First-principles data

Q: What does DFT (PBEsol) give for AuBi2Sb [R-3m]?
A: The volume per atom is 27.7 Å^3/atom.

Q: What does DD-PBE0 give for manganese replacing germanium in orthorhombic germanium selenide (substitution level 1/16)?
A: The calculated widest gap in the density of states around E_F is 1.173 eV, the calculated electronic gap between occupied and empty levels is 1.173 eV, the net spin magnetic moment per cell is 5 μB and the maximum atom-resolved spin moment is 4.360 μB.
Experimentally, undoped GeSe (orthorhombic, Pnma) has a band gap of 1.16 eV.

Task: estimate the DFT (r2SCAN) result for a (1 0 0)-oriented surface of CoMo2B2 [Immm, orthorhombic] (film thickness 6.3 Å).
Answer: surface energy σ 4.05 J m-2

Task: estimate the hybrid DFT (HSE06) result for the (101) surface of PtGaSi [P4/nmm] (10.1 Å film) (remark: doubtful).
Answer: electronic DOS in a window of about ±0.2 eV centered on the Fermi energy 0.395 states/eV per atom

Task: estimate the DFT (PBEsol) result for arsenic replacing silicon (site 2 of 2) in AgCa2Si3 [Fmmm, orthorhombic] (substitution level 1/12).
Answer: electronic DOS in a window of about ±0.4 eV centered on the Fermi energy 0.269 states/eV per atom

Q: What does optPBE-vdW give for a (1 1 0)-oriented surface of Zn2IrTi [F-43m, cubic] (film thickness 8.6 Å) (remark: doubtful: it includes the strain energy of another functional's geometry)?
A: The surface energy σ is 1.56 J m-2.

Q: What does DFT (PBEsol) give for ScZr2Bi [Cmcm]?
A: The B_0 is 82 GPa.

Task: estimate the hybrid DFT (HSE06) result for Mo substituting for Ga in chalcopyrite CuGaTe2 [I-42d] (1 in 10).
Answer: substitutional energy 2.72 eV

Q: What does r2SCAN+D3(BJ) give for germanium replacing carbon (next to 3 V and 3 Zr) in V2Zr3C5 [C2/m, monoclinic] (substitution level 1/15)?
A: The electronic DOS in a window of about ±0.4 eV centered on the Fermi energy is 0.301 states/eV per atom.

Q: What does DFT (PBEsol) give for a neutral oxygen vacancy defect (site 1 of 4) in Ti2WNbO8 [Cmm2, orthorhombic] (24-atom supercell, referenced to the pure elements)?
A: The energy of formation is 5.87 eV.

Task: estimate the DFT (PBEsol) result for carbon replacing sulfur (3-fold site) in Chevrel-phase Mo6KS8 (substitution level 1/16).
Answer: electronic DOS in a window of about ±0.4 eV centered on the Fermi energy 0.586 states/eV per atom

Q: What does r2SCAN+rVV10 give for tungsten replacing tin in berndtite (tin disulfide) [P-3m1, trigonal] (substitution level 1/9)?
A: The net spin magnetic moment per cell is 2 μB and the maximum atom-resolved spin moment is 1.105 μB.

Task: estimate the MS1 result for S substituting for Cl in Li2IrCl6 [R-3] (4.17% S).
Answer: electronic DOS in a window of about ±0.4 eV centered on the Fermi energy 0.553 states/eV per atom, spin polarization near the Fermi level -21.03 %, net spin magnetic moment per cell 1.985 μB and maximum atom-resolved spin moment 0.523 μB

Q: What does HSEsol give for a neutral fluorine vacancy defect (site 1 of 3) in AgMg2F5 [Cmcm, orthorhombic] (simulation box of 48 atoms)?
A: The calculated widest gap in the density of states around E_F is 2.123 eV, the calculated electronic gap between occupied and empty levels is 1.153 eV, the net spin magnetic moment per cell is 1 μB and the maximum atom-resolved spin moment is 0.177 μB.

Task: estimate the hybrid DFT (HSE06) result for a (3 1 1)-oriented surface of L12 Pt3Ti [Pm-3m, cubic] (film thickness 3.5 Å).
Answer: calculated energy gap 0.00 eV

Task: estimate the r2SCAN+D3(BJ)-ATM result for a (1 0 0)-oriented surface of ZnHg2STe2 [I-4m2, tetragonal] (film thickness 8.7 Å).
Answer: calculated min. direct gap 0.871 eV